At the LAK level, the (001) surface plane of scandium aluminum nitride Sc$_2$AlN$_3$ (space group C2/m) (17.7 Å film) shows an ionization potential of 3.81 eV.